SrPb2O2Te (P21/m) was studied in r2SCAN+rVV10 shifted to the HSE06 gap, where its calculated onset above band gap equals 0.36 eV, its onset of direct absorption at 10 per μm equals 2.41 eV, its direct absorption at 589 nm equals 0.57 per μm and its efficiency of an ideal solar cell 0.5 μm thick by direct absorption equals 16.9 %.
AlCrV2O6 (#146) was studied in r2SCAN+U shifted to the HSE06 gap, where its calculated onset above band gap equals 0.06 eV, its onset of direct absorption at 10 per μm equals 3.01 eV, its direct absorption at 589 nm equals 0.00 per μm and its efficiency of an ideal solar cell 0.5 μm thick by direct absorption equals 9.1 %.
Within r2SCAN+U shifted to the HSE06 gap, MgFe2O4 (#63) is found to have a calculated onset above band gap of 0.53 eV, an onset of direct absorption at 10 per μm of 3.33 eV, a direct absorption at 589 nm of 0.00 per μm and an efficiency of an ideal solar cell 0.5 μm thick by direct absorption of 3.7 %.
Sr6La3Cu3Ti3O20 (#8) was studied in r2SCAN shifted to the HSE06 gap, where its calculated onset above band gap equals 0.20 eV, its onset of direct absorption at 10 per μm equals 1.90 eV, its direct absorption at 589 nm equals 9.5 per μm and its efficiency of an ideal solar cell 0.5 μm thick by direct absorption equals 22.9 %.
TlHgInF2 (P21/m) was studied in r2SCAN+rVV10 shifted to the HSE06 gap, where its calculated onset above band gap equals 0.68 eV, its onset of direct absorption at 10 per μm equals 1.76 eV, its direct absorption at 589 nm equals 18 per μm and its efficiency of an ideal solar cell 0.5 μm thick by direct absorption equals 0.6 %.
BaCdSbI (#166) was studied in r2SCAN+rVV10 shifted to the HSE06 gap, where its calculated onset above band gap equals 0.58 eV, its onset of direct absorption at 10 per μm equals 2.22 eV, its direct absorption at 589 nm equals 9.5 per μm and its efficiency of an ideal solar cell 0.5 μm thick by direct absorption equals 14.9 %.
Within r2SCAN+U shifted to the HSE06 gap, Ti4O7 (P1) is found to have a calculated onset above band gap of 0.03 eV, an onset of direct absorption at 10 per μm of 1.36 eV, a direct absorption at 589 nm of 25 per μm and an efficiency of an ideal solar cell 0.5 μm thick by direct absorption of 32.0 %.
Within r2SCAN shifted to the HSE06 gap + SOC, K2CaMgBi2 (#115) is found to have a calculated onset above band gap of 0.18 eV, an onset of direct absorption at 10 per μm of 1.93 eV, a direct absorption at 589 nm of 16 per μm and an efficiency of an ideal solar cell 0.5 μm thick by direct absorption of 22.1 %.
Sr2MnNbO6 (#12) was studied in r2SCAN+U shifted to the HSE06 gap, where its calculated onset above band gap equals 0.46 eV, its onset of direct absorption at 10 per μm equals 4.48 eV, its direct absorption at 589 nm equals 0.00 per μm and its efficiency of an ideal solar cell 0.5 μm thick by direct absorption equals 5.8 %.
Within r2SCAN shifted to the HSE06 gap, SrBi3CuS6 (#26) is found to have a calculated onset above band gap of 0.05 eV, an onset of direct absorption at 10 per μm of 2.43 eV, a direct absorption at 589 nm of 3.8 per μm and an efficiency of an ideal solar cell 0.5 μm thick by direct absorption of 27.8 %.
Within r2SCAN shifted to the HSE06 gap, Sr2CoN2 (#139) is found to have a calculated onset above band gap of 0.39 eV, an onset of direct absorption at 10 per μm of 2.87 eV, a direct absorption at 589 nm of 0.00 per μm and an efficiency of an ideal solar cell 0.5 μm thick by direct absorption of 9.0 %.
Tc4Si7 (#116) was studied in r2SCAN shifted to the HSE06 gap, where its calculated onset above band gap equals 0.13 eV, its onset of direct absorption at 10 per μm equals 2.12 eV, its direct absorption at 589 nm equals 8.4 per μm and its efficiency of an ideal solar cell 0.5 μm thick by direct absorption equals 23.6 %.
SrLaAuTe3 (#63) was studied in r2SCAN+rVV10 shifted to the HSE06 gap, where its calculated onset above band gap equals 0.42 eV, its onset of direct absorption at 10 per μm equals 2.41 eV, its direct absorption at 589 nm equals 3.8 per μm and its efficiency of an ideal solar cell 0.5 μm thick by direct absorption equals 20.3 %.
Li5NAt2 (#71) was studied in r2SCAN shifted to the HSE06 gap + SOC, where its calculated onset above band gap equals 0.05 eV, its onset of direct absorption at 10 per μm equals 3.67 eV, its direct absorption at 589 nm equals 0.00 per μm and its efficiency of an ideal solar cell 0.5 μm thick by direct absorption equals 8.5 %.
SrCaBiI (#166) was studied in r2SCAN+rVV10 shifted to the HSE06 gap, where its calculated onset above band gap equals 0.10 eV, its onset of direct absorption at 10 per μm equals 2.70 eV, its direct absorption at 589 nm equals 0.00 per μm and its efficiency of an ideal solar cell 0.5 μm thick by direct absorption equals 11.0 %.
RbC3O3 (#12) was studied in r2SCAN shifted to the HSE06 gap, where its calculated onset above band gap equals 0.00 eV, its onset of direct absorption at 10 per μm equals 1.63 eV and its efficiency of an ideal solar cell 0.5 μm thick by direct absorption equals 30.4 %.
Within r2SCAN+U shifted to the HSE06 gap, K2Ni3PdF12 (#166) is found to have a calculated onset above band gap of 0.07 eV, an onset of direct absorption at 10 per μm of 3.15 eV, a direct absorption at 589 nm of 1.7 per μm and an efficiency of an ideal solar cell 0.5 μm thick by direct absorption of 19.9 %.
Within r2SCAN+rVV10 shifted to the HSE06 gap, Na2HgTe2 (Ibam) is found to have a calculated onset above band gap of 0.55 eV, an onset of direct absorption at 10 per μm of 2.17 eV, a direct absorption at 589 nm of 8.1 per μm and an efficiency of an ideal solar cell 0.5 μm thick by direct absorption of 17.6 %.
Within r2SCAN+rVV10 shifted to the HSE06 gap, TbPSe4 (#2) (remark: 4f levels left out) is found to have a calculated onset above band gap of 0.45 eV, an onset of direct absorption at 10 per μm of 3.11 eV, a direct absorption at 589 nm of 0.59 per μm and an efficiency of an ideal solar cell 0.5 μm thick by direct absorption of 14.9 %.
Within r2SCAN+U shifted to the HSE06 gap, Li4CuNi3O8 (#12) is found to have a calculated onset above band gap of 0.37 eV, an onset of direct absorption at 10 per μm of 2.45 eV, a direct absorption at 589 nm of 0.00 per μm and an efficiency of an ideal solar cell 0.5 μm thick by direct absorption of 13.4 %.
Na3Sc2PuTe6 (#12) was studied in r2SCAN+rVV10 shifted to the HSE06 gap, where its calculated onset above band gap equals 0.25 eV, its onset of direct absorption at 10 per μm equals 2.37 eV, its direct absorption at 589 nm equals 2.3 per μm and its efficiency of an ideal solar cell 0.5 μm thick by direct absorption equals 23.5 %.
Within r2SCAN shifted to the HSE06 gap, LiSi2B (#137) is found to have a calculated onset above band gap of 0.52 eV, an onset of direct absorption at 10 per μm of 2.39 eV, a direct absorption at 589 nm of 0.90 per μm and an efficiency of an ideal solar cell 0.5 μm thick by direct absorption of 15.3 %.
BaNiSc2S4 (#63) was studied in r2SCAN shifted to the HSE06 gap, where its calculated onset above band gap equals 0.21 eV, its onset of direct absorption at 10 per μm equals 1.35 eV, its direct absorption at 589 nm equals 11 per μm and its efficiency of an ideal solar cell 0.5 μm thick by direct absorption equals 19.1 %.
Within r2SCAN shifted to the HSE06 gap, KAu(N3)4 (#15) is found to have a calculated onset above band gap of 0.07 eV, an onset of direct absorption at 10 per μm of 3.16 eV, a direct absorption at 589 nm of 0.00 per μm and an efficiency of an ideal solar cell 0.5 μm thick by direct absorption of 8.3 %.